DFT results

crystal, symmetry, method, ΔH_f [eV/atom]
MgCd3S4, P3m1, vdW-DF-cx, -1.0